Simulation summary

ωB97M-V//PBE0-D3(BJ) gives the gas-phase reaction MoF5 + SiH4 → MoHF4 + SiH3F (remark: not checked against measurements) a one-step enthalpic barrier at 298 K, measured from the isolated reactants of 45.7 kJ mol⁻¹, a GTS − ΣG(separated reactants) at 298 K and 1 bar, one step of 91 kJ mol⁻¹, a GTS − ΣG(separated reactants) at 500 K and 1 bar, one step of 121 kJ mol⁻¹ and a GTS − ΣG(separated reactants) at 700 K and 1 bar, one step of 152 kJ mol⁻¹.